Calculated properties

crystal & space group & method & volume [Å³ per atom] \\
\hline
Ca3Mg4Pt4 & Immm & DFT-r2SCAN & 21.1 \\
V4Rh4Ir5 & I4/m & DFT-r2SCAN & 13.7 \\
AgCdAsO4 & Fdd2 & DFT-r2SCAN & 13.6 \\
Sr2Zn5Ge3 & P4mm & DFT-r2SCAN & 19.9 \\